LDA gives a neutral N interstitial in Ga3Al3N5P (space group P3m1) (36-atom cell) a density of states within about 0.4 eV of the Fermi level of 0.082 states/eV per atom.

PET-MAD-S 1.6 (machine-learned potential) gives copper at the germanium position (site 1 of 2) in SnGe2Sb2Te6 (space group Cm, No. 8) (1 out of 6) (remark: doubtful: it includes the strain energy of another functional's geometry) a substitution energy of 0.08 eV.

HSE06@PBE gives a nanosheet of CdZnCl4 (space group C2/m, No. 12) (thickness of 2 layers) an ionization energy of 8.77 eV.

PBE predicts that Na2LiAlF6 (space group Fm-3m, No. 225) has a static dielectric constant of 26.9.

LDA predicts that cadmium tin arsenide (space group R-3m, No. 166) has a volume of 22.1 Å³/atom.

PBEsol+U predicts that Sr2ZnTeO6 (space group Fm-3m, No. 225) has a Poisson's ratio (Hill average) of 0.272, a longitudinal speed of sound in a polycrystal of 6.162 km/s, a transverse speed of sound in a polycrystal of 3.447 km/s and an elastic Debye temperature of 496.8 K.

PBE+D3(BJ) gives neutral mercury on the tellurium site (next to 6 Hg) in Hg2Sb2Te5 (space group P-3m1, No. 164) (vs. pure elements, 36 atoms/cell) a formation energy of 0.27 eV.

PBE predicts that a (110)-oriented aluminum arsenide surface (8.1 Å thin film) has an electron affinity of 4.19 eV. Experiment gives AlAs (F-43m) an electron affinity of 3.5 eV (approximate value).

PBE predicts that a (110)-oriented Al2Pd3 surface (space group I4/mmm, No. 139) (6.5 Å thin film) (remark: doubtful) has a density of states within about 0.2 eV of the Fermi level of 0.523 states/eV per atom.

LDA gives a film with its surfaces parallel to the (110) planes of LuAuSn (approx. thickness 7 Å, Zn instead of the outermost Au) an ionization energy of 4.34 eV.

PET-OMAD-S (machine-learned potential) gives Zr3CN2 (space group Immm, No. 71) a volume of 12.1 Å³/atom.

r2SCAN gives a neutral vacant indium site in InGa3O6 (space group R3, No. 146) (vs. pure elements, 40 atoms/cell) a formation energy of 8.70 eV.

PBE gives a film with its surfaces parallel to the (10-10) planes of NaHg2 (approx. thickness 14 Å, Ag instead of the outermost Hg) a mean distance to the nearest neighbour of 3.009 Å, a height between the outermost atoms of 11.48 Å and a distance from a replaced site to the nearest atom of the rest of the film of 2.803 Å.

AM05 gives Zr8SiCN6 (space group C2/m, No. 12) a density of states within about 0.4 eV of the Fermi level of 0.321 states/eV per atom.

r2SCAN+D3(BJ) gives a (100)-oriented In4AlP2As3 surface (space group I-4m2, No. 119) (6.3 Å thin film) (remark: doubtful: it includes the strain energy of another functional's geometry) a surface energy of 0.85 J/m2.

LDA gives fcc tin (remark: doubtful) a density of states within about 0.4 eV of the Fermi level of 0.602 states/eV per atom.

PBE gives neutral tantalum on the niobium site (site 2 of 2) in TaNbN2 (space group Cm, No. 8) (periodic cell with 24 atoms) a density of states within about 0.4 eV of the Fermi level of 0.084 states/eV per atom.

LDA predicts that a (100)-oriented ScYO3 surface (space group C2/m, No. 12) (11.6 Å thin film) has a computed smallest direct gap of 3.626 eV.

RPBE predicts that neutral molybdenum on the sulfur site in molybdenum sulfide selenide (space group P-3m1, No. 164) (biaxially strained by +3.6% in the (0001) plane (ordered-cell indices), supercell of 24 atoms) (remark: doubtful: the cells may differ in a second way, such as a distortion that only some of them made, so their differences needn't come from the stated change) has a computed gap between filled and empty levels of 0.000 eV.

PBEsol predicts that a neutral vacant nickel site (14-fold site) in Ni6TlAlN2 (space group P4/mmm, No. 123) (vs. pure elements, 40 atoms/cell) has a formation energy of 0.80 eV.

PBE0@PBE gives a (11-20)-oriented Mg2Zn2S3Se surface (space group P3m1, No. 156) (3.9 Å thin film) an ionization energy of 7.43 eV.

PBE gives a (110)-oriented CrCo surface (space group P4/mmm, No. 123) (8.6 Å thin film) (remark: doubtful) a density of states within about 0.2 eV of the Fermi level of 1.275 states/eV per atom.

PBEsol gives PdPtS2 (space group I4122, No. 98) a shear modulus (Hill average) of 26.41 GPa, a Young's modulus (Hill average) of 74.22 GPa, a highest zone-centre vibration of the computed cell of 448.1 cm⁻¹, an energy of mixing from PtS and PdS in the P42/mmc structure of -0.811 meV/atom and a Poisson's ratio (Hill average) of 0.405.

r2SCAN predicts that aluminum at the germanium position in GeSc2Te4 (space group I-4m2, No. 119) (1 out of 5) has a substitution energy of -0.24 eV.